[r2SCAN+rVV10//PBE0-D3(BJ)] the gas-phase reaction Ti(N(CH3)2)3Cp → Ti(CH3NCH2)(N(CH3)2)Cp + HN(CH3)2 (remark: the same calculation in ωB97M-V missed its lab check on main-group barriers; the saddle lies below the separated products): single-step activation enthalpy at 298 K = 108.9 kJ/mol
[GGA-PBEsol] palladium silicide Pd2Si [P-62m], V_Si (remark: the same calculation in r2SCAN missed its lab check on diffusion in compounds; a lower path may exist; the crystal distorts easily, so it may depend on the cell): migration barrier in the basal plane = 2.13 eV, activation energy for diffusion in the basal plane (formation + migration), stoichiometric crystal at 300 °C = 3.88 eV
[HSE06 on r2SCAN+rVV10 geometries] a free-standing (110) film of 6 cation layers cut from tetragonal (P42/nmc) HfO2, indexed on a 3.6 × 3.6 × 5.2 Å cell, with 1 HCl taken up on each face per 26 Å² cell (remark: not checked against measurements; the film left that phase as it relaxed, and what it became depends on the search; sensitive to the arrangement of H): magnitude of the vacuum potential step across the slab = 0.00 eV
[rev-vdW-DF2//r2SCAN+rVV10] bare ruthenium(0001), reaction Ru(dmpd)2 → C14H21Ru* + H* (by C-H scission; Ru(dmpd)2 = bis(2,4-dimethylpentadienyl)ruthenium) at a full inhibitor layer of butanethiol (bound by BuSH → C4H9S* + ½ H2; 5.7 per nm²), less one molecule per cell,, slab cell with a surface area of 1.57 nm² (remark: not checked against measurements; a product has no bond to the surface, and might desorb): reaction energy to the adsorbed products, relative to the separated reactants = 0.68 eV
[HSE06-D3(BJ)//r2SCAN+rVV10] Si(111):H (1 H per top Si), etch step (*Si)SiBr3 + HCl(g) → *SiH + SiBr3Cl(g) (HCl breaking the last Si-Si back bond), 1.15 nm² slab model (remark: its k-points omit Γ, so the gap may be too wide): slab LUMO energy vs. vacuum after reaction, with any gas-phase product removed = -3.42 eV
[transition-state theory on rev-vdW-DF2//r2SCAN+rVV10] clean TiN (100) facet, reaction [C6H4N3]* + MoCl5 → Cl* + [C6H4N3]MoCl4* at a full inhibitor layer of benzotriazole (bound by benzotriazole → C6H4N3* + ½ H2; 5.0 per nm²), surface cell area 1.78 nm², p = 10 Pa (remark: not checked against measurements; a structure isn't fully relaxed; from a constrained structure, not a true saddle; its electronic state is in doubt; the adsorbed precursor is ionized, so this holds only at about one per cell; with estimated vibrations): log10 k_fwd (k_fwd in s⁻¹, adsorbed reactant) at 400 °C = -38.5
[r2SCAN+rVV10] tetragonal (P42/nmc) Hf0.5Zr0.5O2 with Be on 3.12% of the cation sites and compensating vacancies on 1.56% of the O sites, stress-free, one quasi-random Zr16Hf15BeO63 cell (remark: the tetragonal cell is distorted, and is tetragonal only on average): mean q_B(Be) = 1.77 e, mean q_B(Hf) = 2.73 e, mean q_B(Zr) = 2.69 e, mean q_B(O) = -1.36 e
[r²SCAN] a-InGaZnO4 model prepared by cooling at 270 K/ps, In atom (with a share of the trapped electrons; neighbours O at 2.09, 2.22, 2.27, 2.39 and 2.43 Å; nearest metal In at 2.84 Å; 3.17 Å from the defect) at interstitial H (charge -1; as a hydroxyl; nearest metals Ga at 2.3 Å, Ga at 2.3 Å, Zn at 2.4 Å, Zn at 2.5 Å and In at 3.2 Å) (remark: such values missed their lab check, which had only other elements; a learned potential made the glass; metals trap two of the electrons, and in HSE06 such forms are almost never as stable as charge +1; includes a lasting rearrangement of the glass): ¹¹⁵In quadrupolar coupling constant C_Q = -338 MHz, quadrupolar asymmetry = 0.44
[r²SCAN] amorphous In-Ga-Zn oxide (In:Ga:Zn = 4:1:1), O atom (bonded to 2 In, 1 Ga and 1 Zn; 3.34 Å from the defect) at interstitial H (charge -1; as a hydroxyl; nearest metals Zn at 2.3 Å, In at 2.5 Å, In at 2.6 Å, In at 2.6 Å and In at 2.8 Å) (remark: such values missed their lab check; a learned potential made the glass; it may ionize in a larger cell; metals trap two of the electrons, and in HSE06 such forms are almost never as stable as charge +1): ¹⁷O quadrupolar coupling constant C_Q = -2.23 MHz, quadrupolar asymmetry = 0.39
[scalar-relativistic CCSD(T)] isolated neutral Cu–Ag diatomic system, lowest state found, E(AB) − E(A) − E(B) (remark: not checked against measurements): pair interaction energy at an interatomic distance of 1.5 Å = 13.65 eV, pair interaction energy at an interatomic distance of 1.6 Å = 7.795 eV, pair interaction energy at an interatomic distance of 1.8 Å = 1.640 eV, pair interaction energy at an interatomic distance of 2 Å = -0.801 eV, pair interaction energy at an interatomic distance of 2.2 Å = -1.644 eV
[r²SCAN] amorphous In-Ga oxide (In:Ga = 1:5), O atom (neighbours Ga at 1.89 Å (which has 5 O), In at 2.11 Å (6 O), In at 2.14 Å (5 O); 2.81 Å from the defect) at an O vacancy holding one H (charge -1; as H on metal; the missing O was bonded to 1 In and 2 Ga; nearest metals Ga at 1.9 Å, In at 2.0 Å, Ga at 2.4 Å, Ga at 3.4 Å and Ga at 3.6 Å) (remark: not checked against measurements; a learned potential made the glass; metals trap two of the electrons, and in HSE06 such forms are almost never as stable as charge +1; without the cell's charged background, about 0.2 eV higher per unit of positive charge; with the core hole its sign may differ): O 1s binding energy shift in the initial-state approximation, relative to the O mean in the pristine film = -0.42 eV, change in the atom's initial-state O 1s binding energy on introducing the defect = -0.79 eV
[transition-state theory on HSE06-D3(BJ)//r2SCAN+rVV10] methyl-terminated amorphous SiO2 with residual OH (2.8 Si-CH3 and 1.4 OH per nm²), a model of SiOCH, reaction O-H* + AlMe2(OiPr) → O-AlMe2* + iPrOH (AlMe2(OiPr) = isopropoxodimethylaluminium), surface cell area 1.45 nm², p = 10 Pa (remark: not checked against measurements; an upper limit; one patch of a glass that a learned potential made; the slab may have a lower form): Arrhenius desorption energy E_des of the gaseous product, T = 250 °C = 1.31 eV, base-10 logarithm of the product desorption rate constant in s⁻¹ at 250 °C = 5.4
[rev-vdW-DF2//r2SCAN+rVV10] otherwise H-passivated Si(001)-2×1 surface with Ge as the topmost atomic layer, reaction SiH2* → Si* + H2(g) (elimination from an adsorbed fragment; the group's H leaves with one of its own H atoms) bridging the two atoms of one dimer (Ge and Ge), lateral cell area of 2.36 nm² (remark: not checked against measurements; a higher saddle may lie on the way): activation energy = 1.66 eV, reverse reaction barrier relative to the adsorbed product state = 0.44 eV
[ωB97M-V/SMD//B3LYP-D4 with 12 explicit outer waters] equilibrium [Si(C2H4NO2)(OH)4]⁻(aq) + H2O ⇌ [Si(C2H4NO2)(OH)5]²⁻(aq) + H⁺(aq), ligand, in any protonation state: glycinate (remark: this method missed its lab check; the method's mean absolute error on like measurements is 1.6 log units): ionisation constant pKa at 25 °C = 13.0, standard free energy of reaction (ΔG°_r, 25 °C) = 74.5 kJ/mol
[B3LYP-D4/C-PCM] third transition state in the aqueous oxidation of the Al-Sb bond of Al(OH)2(H2O)-SbH2 (a cluster model of AlSb) by H2O2, 3 further explicit waters, etchant at 1 mol/L, multistep oxidation; at this point: Sb-O forms, Al-Sb breaks, O-O breaks and H transfer: distance between the central Al and the leaving Sb = 2.829 Å, imaginary frequency magnitude = 452 1/cm
[r²SCAN] Al [Fm-3m], tensile axis [111], superimposed isotropic tension held at 2 GPa, remaining stresses relaxed, with the hydrostatically expanded crystal as the stress and strain reference (remark: past the first instability in r2SCAN): minimum phonon frequency over q-points commensurate with a small supercell at a tensile strain of 17.5% (excluding acoustic modes at Γ, imaginary given as negative) = -1.53 THz